First-principles data

| compound | symmetry | functional | result |
|---|---|---|---|
| C$_{24}$H$_{22}$O$_{4}$ | P$\bar{1}$, no. 2 | r²SCAN+rVV10 | effective mass of holes at 7° to the b-axis 3.3 m₀; hole mass 25° off [101] 19 m₀; hole mass 14° off [10$\bar{1}$] 43 m₀ |
| O7 W2 Y2 | C2/m, no. 12 | r²SCAN+U | hole effective mass at 19° from the c* axis 1.7 m₀; m$_{h}$* along b 6.9 m₀ |
| Al1 Au1 Br3 Cl1 | P1, no. 1 | r²SCAN+rVV10 | hole mass 5° off the c-axis 0.43 m₀; hole mass 4° off [1$\bar{1}$0] 2.7 m₀; hole mass 24° off [11$\bar{1}$] 4.1 m₀ |
| As1 Ni1 O5 Zn1 | Pnma, no. 62 | r²SCAN+U | hole effective mass along the a axis 1.3 m₀; effective mass of holes in the c direction 1.5 m₀; m$_{h}$* along b 1.6 m₀ |